Calculated properties

formula  space group  system  method  remark  result
C1 Ta1  P-62m, #189  -  r²SCAN  -  electronic DOS in a window of about ±0.2 eV centered on the Fermi energy 0.556 states/eV per atom
Au2 Bi1 Co1 In1  P3m1, #156  -  GGA-PBE  -  electronic DOS in a window of about ±0.2 eV centered on the Fermi energy 0.877 states/eV per atom; degree of spin polarisation around EF -51.62 %; maximum local spin moment 1.748 μ_B
Co4 Hf1 Si4 Zr1  Cmmm, #65  +1.8% shear deformation between [010] and [100]  GGA-PBEsol  -  electronic DOS in a window of about ±0.2 eV centered on the Fermi energy 0.521 states/eV per atom; strain energy per atom 1.632 meV atom⁻¹; τ 2.214 GPa
InAlPSb  Pmm2  at 0.5 GPa  revTPSS  -  electronic DOS in a window of about ±0.2 eV centered on the Fermi energy 0.361 states/eV per atom; Fermi-surface average of vF 9.499 10⁵ m/s
HfVCSi  R3m  -  WC  doubtful: the smearing may have much effect on the result  electronic DOS in a window of about ±0.2 eV centered on the Fermi energy 0.811 states/eV per atom; Fermi-surface average of vF 2.532 10⁵ m/s; maximum local spin moment 0.017 μ_B
Au1 Pt1  R-3m, #166  +1.6% equibiaxial strain in (0001)  optB88-vdW  -  electronic DOS in a window of about ±0.2 eV centered on the Fermi energy 0.644 states/eV per atom; Fermi-surface average of vF 5.825 10⁵ m/s
Ag2 Ga1 Tb1  Fm-3m, #225  -  GGA-PBEsol  -  electronic DOS in a window of about ±0.2 eV centered on the Fermi energy 1.983 states/eV per atom; Fermi-surface average of vF 1.334 10⁵ m/s; degree of spin polarisation around EF -82.45 %; maximum local spin moment 5.758 μ_B
PtNiGe  I-4m2  -  GGA-PBEsol  -  electronic DOS in a window of about ±0.2 eV centered on the Fermi energy 0.312 states/eV per atom; Fermi-surface average of vF 8.524 10⁵ m/s; polarization-averaged intraband plasma energy 6.510 eV; ħω_p,ab 5.381 eV; ħω_p,c 8.319 eV; mean ρ0 × λ over crystal directions 10.56 10⁻¹⁶ Ω m²
Al  Fm-3m, #225  -  GGA-PBEsol  -  electronic DOS in a window of about ±0.2 eV centered on the Fermi energy 0.391 states/eV per atom; Fermi-surface average of vF 14.98 10⁵ m/s
arsenolamprite (As)  -  +1.5% [001] uniaxial strain  LDA (VWN)  -  electronic DOS in a window of about ±0.2 eV centered on the Fermi energy 0.081 states/eV per atom
L12 AgPt3  Pm-3m, #221  -  r²SCAN  -  electronic DOS in a window of about ±0.2 eV centered on the Fermi energy 0.882 states/eV per atom; Fermi-surface average of vF 4.351 10⁵ m/s
Al1 Ba1 Pt1  P-6m2, #187  keeping the BaPtSb lattice  LAK  -  electronic DOS in a window of about ±0.2 eV centered on the Fermi energy 0.744 states/eV per atom; Fermi-surface average of vF 4.389 10⁵ m/s
ordered SnSe0.5Te1.5  P3m1, #156  keeping the Mo2SeTe3 lattice  r²SCAN  -  electronic DOS in a window of about ±0.2 eV centered on the Fermi energy 0.581 states/eV per atom
Co1 I4 Ni1  C2/m, #12  +3% equibiaxial strain in (100)  vdW-DF-C09  -  electronic DOS in a window of about ±0.2 eV centered on the Fermi energy 0.932 states/eV per atom; degree of spin polarisation around EF 27.28 %; maximum local spin moment 1.162 μ_B
Ni2 Pt1 Si6  P-3m1, #164  keeping the CoNi2Si6 lattice  r²SCAN  -  electronic DOS in a window of about ±0.2 eV centered on the Fermi energy 0.239 states/eV per atom
C5 Nb2 Ta2 Ti1  Cm, #8  -2.4% equibiaxial strain in (010)  DFT-LDA  -  electronic DOS in a window of about ±0.2 eV centered on the Fermi energy 0.313 states/eV per atom